Simulation summary

When the Y_Hf–S_O center in monoclinic HfO2 (P21/c) (charge 0, spin 1/2, on the O site with 3 Hf at a mean 2.08 Å, about C1 symmetry, nucleus: Hf with 7 O at 2.06 to 2.27 Å and 1 S at 2.76 Å, 2.76 Å from the atom with the most spin) is calculated with PBEsol on HSE06 geometries (remark: this charge is never the stable one; the isotropic part lacks core polarization), the A_iso(¹⁷⁷Hf) is -8.56 MHz and the ¹⁷⁷Hf anisotropic hyperfine parameter b (A∥ = a + 2b) is 0.22 MHz.
We ran r²SCAN+rVV10 on rev-vdW-DF2 geometries on an ordered monolayer of the amine C4H11N (R-NH2 → RNH2*, R = butyl) on clean Ni(111) (5.5 molecules per nm², 2 per cell) (remark: not checked against measurements) and found that its monolayer formation energy per molecule from the uncoated substrate and the vapor (negative values favorable) is -1.10 eV and its work function of the bare surface is 5.02 eV.
We ran r²SCAN molecular dynamics on the recoil ejection of F from the surface of fluorinated rutile SnO2(110), with 4.7 terminal F and 4.7 bridging F per nm² (kick along the outward normal to the F atom, which has 1 F-Sn bond to the surface and is outermost, 1.29 nm² cell at 0 K, one trajectory after a recoil of 4.687 eV) and found that its F kinetic energy perpendicular to the surface at 8.31 fs is 3.17 eV, its F kinetic energy perpendicular to the surface at 19.38 fs is 1.50 eV, its F kinetic energy perpendicular to the surface at 35.59 fs is 0.67 eV and its F kinetic energy perpendicular to the surface at 56.59 fs is 0.39 eV.
We ran rev-vdW-DF2 on the reaction Al(iPr-amd)(CH3)* → Al(iPr-amd)* + CH3* on Al-terminated NiAl(100) (iPr-amd: N,N'-diisopropylacetamidinate) (remark: this method puts whole depositions too far uphill) and found that its reaction energy with each species adsorbed separately is -0.02 eV.
When dissociation of adsorbed N2H4 into 2 adsorbed NH2 on Ir(111) at a F precoverage of 7.8 nm⁻² (simulation cell of 1.03 nm² in the surface plane) is calculated with harmonic transition-state theory on rev-vdW-DF2 (remark: this method missed its lab check on clean surfaces' barriers; any barrier to entering the layer is left out), the log₁₀ of the reaction probability per gas-surface collision at 300 °C, without blocking by the layer is 0.0.
We ran G0W0@ωB97X-D3(BJ)//ωB97X-D3(BJ) on gaseous CoCp(chd) (name: (1,3-cyclohexadiene)(cyclopentadienyl)cobalt) (remark: not checked against measurements) and found that its ionization energy of occupied level 1, counted from the highest, degenerate levels grouped is 7.2 eV, its ionization energy of occupied level 2, counted from the highest, degenerate levels grouped is 7.3 eV, its ionization energy of occupied level 3, counted from the highest, degenerate levels grouped is 7.8 eV, its ionization energy of occupied level 4, counted from the highest, degenerate levels grouped is 8.3 eV, its ionization energy of occupied level 5, counted from the highest, degenerate levels grouped is 8.3 eV and its ionization energy of occupied level 6, counted from the highest, degenerate levels grouped is 9.2 eV.
When SiH3CH3 adsorbed on Si-terminated CoSi2(111) with 16.1 × 10¹⁴ atoms/cm² of predeposited Si (1.12 nm² cell) is calculated with optB88-vdW//rev-vdW-DF2 (remark: the same calculation in rev-vdW-DF2 missed its lab check on clean surfaces), the chemisorption or physisorption energy (negative if bound) is -0.32 eV and the change in adsorption energy relative to the clean surface (positive = weaker binding) is 0.03 eV.
We ran transition-state theory on RPBE//r²SCAN+rVV10 on the reaction O-AlMe(OiPr)* + OH → O-Al(OH)(OiPr)* + Me (ligand's substitution by a radical; following O-H* + AlMe2(OiPr) → O-AlMe(OiPr)* + CH4; the grafted Al is bonded to one O and one OH of the surface) on SiO2(101) surface (α-cristobalite) bearing 4.9 OH/nm² as single silanols (1.63 nm² cell) (remark: not checked against measurements; a barrierless path may exist; an electron probably moves on adsorption; the saddle may be that of another motion; the surface has already gained unpaired spins) and found that its base-10 logarithm of the rate constant (s⁻¹) at 100 °C, with the adsorbed state as the initial state is 5.3, its base-10 logarithm of the rate constant (s⁻¹) at 200 °C, with the adsorbed state as the initial state is 6.8, its base-10 logarithm of the rate constant (s⁻¹) at 300 °C, with the adsorbed state as the initial state is 7.8 and its base-10 logarithm of the rate constant (s⁻¹) at 400 °C, with the adsorbed state as the initial state is 8.6.